DFT results

formula & system & theory & remark & log10 of the net rate per site in s⁻¹, ignoring competing reactions (150 °C) & log10 of the net rate per site in s⁻¹, ignoring competing reactions (250 °C) & log10 of the net rate per site in s⁻¹, ignoring competing reactions (350 °C) & log10 of the net rate per site in s⁻¹, ignoring competing reactions (450 °C) \\
\hline
amorphous SiO2 dried to 1.4 free OH per nm², with strained Si atoms exposed & reaction O-H* + Hf(NEtMe)4 → O-Hf(NEtMe)3* + HNEtMe (Hf(NEtMe)4 = tetrakis(ethylmethylamido)hafnium), 10 Pa gas pressure, 1.45 nm² cell & transition-state theory on HSE06-D3(BJ)//r2SCAN+rVV10 & r2SCAN+rVV10 missed its lab check on sticking probabilities; no saddle was found; one patch of a glass that a learned potential made; the path is probably at a poor site; the slab has a lower form; with estimated vibrations & -3.5 & -0.1 & 2.1 & 3.5 \\